Calculated properties

| Crystal | Space group | System | Theory | Remark | Result |
|---|---|---|---|---|---|
| (001)-oriented orthorhombic TiBi2 surface | #70 | outermost layer half a plane of Bi, subsurface Bi | r²SCAN | - | surface energy per unit area 0.70 J/m² |
| Cu0.75Ag0.25InTe2 | #122 | statistically disordered mixed crystal | r2SCAN+rVV10 | - | average Cu–Te nearest-neighbor distance 2.58 Å; average Ag–Te nearest-neighbor distance 2.75 Å |
| triclinic LiVI4 | #2 | - | r2SCAN+U+rVV10 | - | distance to the convex hull 9 meV atom⁻¹; crystal density 4.89 g/cc; energy of formation including the spin-orbit interaction -0.821 eV/atom |
| tetragonal Ba4Hf3O10 | #139 | point defect O_i, optimal growth conditions for forming the defect | r2SCAN with HSE06 band edges | - | defect formation energy at the valence band maximum (q = +2) 1.68 eV; defect formation energy at the valence band maximum (q = +1) 2.43 eV; defect formation energy at the valence band maximum (q = 0) 1.62 eV; defect formation energy at the valence band maximum (q = -1) 4.51 eV; defect formation energy at the valence band maximum (q = -2) 6.51 eV |
| wurtzite GaN | P63mc | O on N's site next to S on N's site | r²SCAN | - | (+2/0) CTL above the VBM 2.52 eV |
| (10-11)-oriented rhombohedral Ag7ZnF12 surface | #148 | outermost layer half a plane of Ag, subsurface F | r²SCAN | - | work function 5.91 eV |
| BaYAgSe2S | Cmcm | (130) surface, ending in Ag over BaS, from the bulk band edges | r2SCAN+rVV10 | - | electron affinity (EA) 2.81 eV |
| GdBiO2I2 | P4mm | - | HSE06 | - | computed 1L band gap 2.66 eV |
| orthorhombic Bi2SiO5 | #36 | point defect Sn_Bi, optimal growth conditions for forming the defect | r2SCAN with HSE06 band edges | further charges may be stable | defect formation energy E^f for a mid-gap Fermi level 1.81 eV |
| monoclinic Li3NbO4 | #13 | point defect Cl_O, Wyckoff position 4g (0.26, 0.14, 0.02) | HSE06 | further charges may be stable | (+1/-1) CTL above the VBM 4.12 eV; (+1/-1) CTL below the CBM 1.36 eV |
| AlN | - | point defect C_N | PBE0 | - | (+1/0) CTL above the VBM 1.08 eV; (0/-1) CTL above the VBM 2.06 eV |
| ZrTaC2 | R-3m | - | r²SCAN | - | average volume per atom 12.0 Å^3/atom |